{"compound": "Be1 Cd3 S4", "space_group": "P-43m", "method": "r²SCAN", "electronic permittivity": 5.42, "ionic permittivity": 3.58, "refractive index": 2.33, "birefringence": 0.000, "reflectance below the gap": 0.159, "electronic polarisability [Å³ per formula unit]": 25.2}
{"compound": "hexagonal gadox", "method": "r²SCAN", "remark": "without LO-TO splitting", "highest zone-center phonon [cm⁻¹]": 444}
{"compound": "Cu1 Fe1 La1 O6", "space_group": "P1", "method": "r2SCAN+U", "remark": "without LO-TO splitting", "highest zone-center phonon [cm⁻¹]": 1180}
{"compound": "ordered LiTa0.125Nb0.875O3", "space_group": "R3", "method": "r²SCAN", "remark": "signs depend on the cell's orientation", "Pockels coefficient (r33) [pm/V]": -26.4, "Pockels coefficient (r51) [pm/V]": -16.2, "Pockels coefficient (r13) [pm/V]": -8.95, "Pockels coefficient (r22) [pm/V]": 4.88, "Pockels coefficient (r11) [pm/V]": 0.12, "Pockels coefficient (r41) [pm/V]": -0.01}
{"compound": "K2Cd(SeCN)4·2H2O", "space_group": "C2/c", "method": "r2SCAN+rVV10", "highest phonon frequency [cm-1]": 3728, "highest longitudinal phonon frequency at gamma [cm-1]": 3728, "mean phonon frequency [cm-1]": 621, "Debye temperature of the mean phonon frequency [K]": 1191, "widest phonon gap [cm-1]": 931, "zero point energy [meV/atom]": 115.5}
{"compound": "Al1 Ba2 H7", "space_group": "C2/c", "system": "n-type conduction", "method": "HSE06+SOC", "Seebeck coefficient at 600 K (doping 1e+18 per cm³) [μV/K]": -688, "Seebeck coefficient at 600 K (doping 1e+19 per cm³) [μV/K]": -489, "Seebeck coefficient at 600 K (doping 1e+20 per cm³) [μV/K]": -293, "Seebeck coefficient at 600 K (doping 1e+21 per cm³) [μV/K]": -109}
{"compound": "Cu2 Se3 Ti1", "space_group": "C2/m", "method": "r²SCAN", "rms displacement along one axis at 298 K (Cu) [Å]": 0.115, "rms displacement along one axis at 298 K (Ti) [Å]": 0.091, "rms displacement along one axis at 298 K (Se) [Å]": 0.092}
{"compound": "Ca6 Co1 N5", "space_group": "P63/mcm", "method": "r²SCAN", "highest mode slope [cm-1/GPa]": 7.2, "highest mode Gruneisen parameter": 0.85, "least Gruneisen parameter of modes from 50 cm-1": -0.1, "bulk modulus [GPa]": 83}